Computed values

With r2SCAN+SOC, we obtain for HfNbSeTe3 (space group Pm) a density of states N(E) averaged over approximately E_F ± 0.2 eV of 0.511 states/eV per atom. With DFT (r2SCAN), we obtain for HfCo2P2 (space group I4/mmm, tetragonal) a density of states N(E) averaged over approximately E_F ± 0.2 eV of 0.314 states/eV per atom, a spin polarisation near the Fermi level of -16.90 % and a maximum site-projected spin moment of 0.695 μB. Calculations on Hf2FeN (space group P63/mmc) with DFT-PBEsol yield a density of states N(E) averaged over approximately E_F ± 0.2 eV of 0.433 states/eV per atom, a spin polarisation near the Fermi level of -2.13 %, a maximum site-projected spin moment of 0.988 μB and an orbital magnetic moment μ_L of the most magnetic species of 0.007 μB. With LDA+SOC, we obtain for UWN4 (space group P4/mmm, tetragonal) ((001) in-plane biaxial strain of +1%) a density of states N(E) averaged over approximately E_F ± 0.2 eV of 0.482 states/eV per atom.